Simulation summary

## rhombohedral GaS (space group No. 166), molybdenum on the sulfur site (Mo_{S}), 1 in 14
HSE06 results
remark: doubtful: it includes the strain energy of another functional's geometry
substitution energy: 5.61 eV

## rhombohedral Ba₃MoO₆ (space group No. 148), fluorine on the oxygen site (F_{O}) (site 1 of 2), 1 in 24
r²SCAN+D3(BJ)-ATM results
substitution energy: -0.89 eV

## Ti5Ge3N (space group P63/mcm), S substituting for N, 1 in 4
r2SCAN results
substitution energy: 1.06 eV

## trigonal Cd₄Hg₂Se₅Te (space group No. 156), aluminum on the mercury site (Al_{Hg}) (site 2 of 2), 1 in 6
BLYP+D3 results
remark: doubtful: it includes the strain energy of another functional's geometry
substitution energy: -1.65 eV

## chalcopyrite ZnSiAs2 (space group I-42d), Se substituting for Zn, 1 in 10
HSE06 results
substitution energy: 2.85 eV

## trigonal Hf₂NiCu₃Al₂ (space group No. 156), zirconium on the hafnium site (Zr_{Hf}) (14-fold site), 1 in 8
vdW-DF3-opt2 results
substitution energy: -0.07 eV

## trigonal Ba₃CaGe₂O₈ (space group No. 164), hydrogen on the oxygen site (H_{O}) (2-fold site), 1 in 16
PBEsol results
substitution energy: 5.39 eV

## AgHg2AlTe4 (space group I-42m), Zn substituting for Hg, 1 in 8
r2SCAN results
substitution energy: -0.69 eV

## triclinic TaW₃S₇Te (space group No. 1), iodine on the sulfur site (I_{S}) (site 3 of 7), 1 in 14
rVV10 results
substitution energy: 0.81 eV

## rhombohedral KLi₂As (space group No. 166), sulfur on the arsenic site (S_{As}), 1 in 16
LDA results
remark: doubtful: it includes the strain energy of another functional's geometry
substitution energy: -0.92 eV

## TaIr (space group Pmma), Pt substituting for Ta (site 2 of 2), 1 in 12
HSE06 results
substitution energy: -0.19 eV

## wurtzite BeO (space group No. 186), antimony on the beryllium site (Sb_{Be}), 1 in 24
LDA results
remark: doubtful: it includes the strain energy of another functional's geometry
substitution energy: 11.17 eV